Computed values

Formula & Symmetry & Case & measured & Theory & Remark & Result \\
\hline
NaI & Fm-3m & Te substituting for I, 6.25% Te & - & PBEsol & - & net spin magnetisation per cell 0.996 μB; maximum site-projected spin moment 0.369 μB \\
GeSi5C5Sn & P3m1 & Ga substituting for Si (site 1 of 5), 1 in 20 & - & LDA & doubtful: it includes the strain energy of another functional's geometry & substitutional energy 0.63 eV \\
chromium monotelluride (0 0 1) & Fm$\bar{3}$m & 17.2 Å thick film & - & r2SCAN+rVV10 & - & WF 4.30 eV \\
B$_4$P$_3$N & P$\bar{4}$3m & - & - & r2SCAN & - & direction-averaged hole mass m$_h$ (harmonic mean) 0.268 m_e; energy of mixing ΔE$_{mix}$ (reference states: BN and BP, both in space group F$\bar{4}$3m) 367.6 meV atom⁻¹ \\
Sr & Im-3m & (001) surface, 7.0 Å film & Sr (phase not stated): work function = 2.59 eV (polycrystal, less well substantiated, thermionic) & LDA & doubtful & WF 2.67 eV \\
TiMo & - & (010) surface slab, thickness ≈ 9 Å, indexed as {110} in the underlying cubic cell & - & PBEsol & - & unit cell dimension a 3.133 Å; cell parameter along the b axis 4.246 Å; average nearest-neighbor distance 2.642 Å; thickness d from the bottommost to the topmost atom 6.912 Å \\
alpha-germanium telluride & R3m & arsenic-for-tellurium substitution, +1.6% biaxial strain in the (0001) plane, 1/16 doping & undoped GeTe (R3m): optical gap = 0.5 eV & PBEsol & - & calculated maximum gap around the Fermi energy 0.286 eV; calculated occupied-unoccupied gap 0.000 eV \\
MnP-type nickel monosilicide (0 0 1) & Pnma & 5.5 Å thick film & NiSi (Pnma): work function = 4.82 eV & PBE & - & WF 4.38 eV \\
B2 TaW & - & - & - & BLYP & - & D(E) averaged from about 0.4 eV below to about 0.4 eV above E$_F$ 0.710 states/eV per atom \\
ordered W$_{0.5}$Mo$_{0.5}$S$_{1.5}$Te$_{0.5}$ & Pm & two-dimensional (2D) nanosheet, 2-layer stack & - & LDA & - & calculated min. direct gap 0.768 eV \\
Pd$_4$Pt$_2$Si$_3$ & Amm2 & - & - & PBE & - & formation energy -0.71 eV per atom \\
cadmium stannate (0 1 0) & Pbam & 5.0 Å thick film & - & PBEsol & - & surface energy 0.94 J m⁻² \\
Cd4Te3Se & P-43m & - & - & BLYP+D3(BJ)+SOC & - & mean atomic volume 33.0 Å^3/atom \\
wurtzite copper(I) iodide & - & - & CuI (zincblende, F-43m): band gap = 3.1 eV & HSE06 & - & calculated E$_g$ 2.73 eV \\
Janus SnSSe & - & two-dimensional (2D) nanosheet, 3-layer stack & - & PBEsol+D3 & doubtful & valence band maximum below the vacuum level 5.71 eV \\
BeZnSe2 & I-42d & Au substituting for Zn, 1 in 8 & - & RPBE & doubtful & net spin magnetisation per cell 0.243 μB; maximum site-projected spin moment 0.053 μB \\